* intermediate in the aqueous cleavage of the Si-N bond of Si(CH2SiH3)(OH)2-NHSiH3 (a cluster model of SiCN) by HF with HCl, 3 further explicit waters, etchant at 1 mol/L, its parts already together, associative path; at this point: adduct: B3LYP-D4/C-PCM Si-N distance (bond to the leaving group) 2.087 Å, Si-F distance (new bond) 1.702 Å, angle between the new bond and the bond to the leaving group 175 degrees
* intermediate in aqueous OH⁻ etching of the Si-N bond of SiF<sub>3</sub>-NHSiH<sub>3</sub>, a silicon nitride cluster model, 1 further explicit water, etchant at 1 mol/L, associative path; at this point: adduct: B3LYP-D4/C-PCM Si-N distance (bond to the leaving group) 1.725 Å, Si-O distance (new bond) 1.686 Å, angle between the new bond and the bond to the leaving group 125 degrees
* second transition state in the aqueous cleavage of the Si-N bond of Si(OSiH3)3-NHSiH3 (a cluster model of silicon oxynitride) by H2F3⁻, 3 further explicit waters, etchant at 1 mol/L, associative path; at this point: H transfer: B3LYP-D4/C-PCM Si-N distance (bond to the leaving group) 1.803 Å, magnitude of the imaginary frequency 946 cm-1
* fourth transition state in the aqueous cleavage of the Si-N bond of SiF<sub>3</sub>-NHSiH<sub>3</sub> (a cluster model of silicon nitride) by HF, 4 further explicit waters, etchant at 1 mol/L, associative path; at this point: Si-N breaks and H transfer: B3LYP-D4/C-PCM Si-N distance (bond to the leaving group) 3.164 Å, magnitude of the imaginary frequency 62 cm-1